Q: What does TM give for Cu2SnSb (P-6m2)?
A: The density of states within about 0.4 eV of the Fermi level is 0.370 states/eV per atom.

Task: estimate the r2SCAN+rVV10 result for Cr2WO8 (P-3m1, No. 164) (in the WMo2O8 lattice).
Answer: density of states within about 0.4 eV of the Fermi level 0.333 states/eV per atom

Task: estimate the r²SCAN result for HfTaSe4 (P2/m, No. 10).
Answer: density of states within about 0.4 eV of the Fermi level 0.366 states/eV per atom

Q: What does LDA give for TiRu2HfO8 (Cmm2, No. 35)?
A: The density of states within about 0.4 eV of the Fermi level is 0.454 states/eV per atom.

Q: What does rVV10 give for NbS2 (P6_3/mmc, No. 194)?
A: The density of states within about 0.4 eV of the Fermi level is 0.624 states/eV per atom.

Task: estimate the GGA-PBEsol result for PbSn3Mg2As4 (Pm, No. 6).
Answer: density of states within about 0.4 eV of the Fermi level 0.279 states/eV per atom, highest zone-centre vibration of the computed cell 202.8 cm⁻¹ and energy of mixing from MgSn2As2 and MgPb2As2 in the R-3m structure 4.128 meV/atom

Q: What does r²SCAN give for CuZnSr3O5 (Imm2, No. 44)?
A: The density of states within about 0.4 eV of the Fermi level is 0.072 states/eV per atom and the highest zone-centre vibration of the computed cell is 535.5 cm⁻¹.

Task: estimate the r2SCAN+rVV10 result for Co4Ca2B4ON (Cmmm, No. 65) (+1.2% [100] uniaxial strain).
Answer: density of states within about 0.4 eV of the Fermi level 0.508 states/eV per atom, energy relative to the unstrained cell 1.489 meV/atom and uniaxial stress, positive in tension 3.742 GPa

Q: What does HSE give for MnLa3N (P4/mmm, No. 123)?
A: The density of states within about 0.4 eV of the Fermi level is 0.614 states/eV per atom, the spin polarisation near the Fermi level is -12.87 % and the largest spin moment on one atom is 4.746 μB.

Q: What does r²SCAN give for Pd8NbZr3 (C2/m, No. 12)?
A: The density of states within about 0.4 eV of the Fermi level is 0.481 states/eV per atom.

Q: What does HSE give for Ge3C (P-4m2, No. 115)?
A: The density of states within about 0.4 eV of the Fermi level is 0.040 states/eV per atom.

Q: What does HSE give for MnCoScGe2 (F222, No. 22)?
A: The density of states within about 0.4 eV of the Fermi level is 0.315 states/eV per atom, the spin polarisation near the Fermi level is -34.29 % and the largest spin moment on one atom is 3.951 μB.

Q: What does r2SCAN+SOC give for In4Pb (C2/m)?
A: The density of states within about 0.4 eV of the Fermi level is 0.444 states/eV per atom.

Task: estimate the GGA-PBEsol result for Ni4CaO8 (R-3m, No. 166).
Answer: density of states within about 0.4 eV of the Fermi level 0.614 states/eV per atom, spin polarisation near the Fermi level 32.30 % and largest spin moment on one atom 1.234 μB

Q: What does r2SCAN+D3(BJ)-ATM give for ZnPtRhNb (F222, No. 22)?
A: The density of states within about 0.4 eV of the Fermi level is 0.431 states/eV per atom.

Task: estimate the r²SCAN result for Al4CuIr (P4/mcc, No. 124).
Answer: density of states within about 0.4 eV of the Fermi level 0.357 states/eV per atom, elastic constant C11 107.0 GPa, elastic constant C12 161.9 GPa, elastic constant C13 46.70 GPa, elastic constant C33 132.2 GPa and elastic constant C44 42.61 GPa